Computed values

Formula & Case & Method & Remark & Result \\
\hline
alpha-quartz SiO$_2$ & N-Ga pair (N$_\text{O}$–Ga$_\text{Si}$), charge 0, spin 1, about C1 symmetry, nucleus: O with 2 Si at 1.59 to 1.62 Å, 2.67 Å from the atom with the most spin & HSE06 & - & smallest-magnitude principal value of the ¹⁷O hyperfine tensor 1.64 MHz; ¹⁷O principal hyperfine coupling constant (middle by magnitude) 2.94 MHz; ¹⁷O A-tensor eigenvalue of largest magnitude -7.07 MHz; core spin-polarisation contribution to A$_{iso}$(¹⁷O) 2.84 MHz \\
low-density non-crystalline InGaZnO$_4$ (mass density 5.24 g/cm³) & O atom (bonded to 2 In, 1 Ga and 1 Zn; 2.74 Å from the defect) at an O vacancy (charge 0; the missing O was bonded to 2 In and 2 Zn; nearest metals In at 1.8 Å, In at 2.2 Å, Zn at 2.5 Å and Zn at 2.6 Å) & r2SCAN & such values missed their lab check; a learned potential made the glass & oxygen-17 quadrupolar coupling C_Q 3.31 MHz; electric field gradient asymmetry parameter 0.28 \\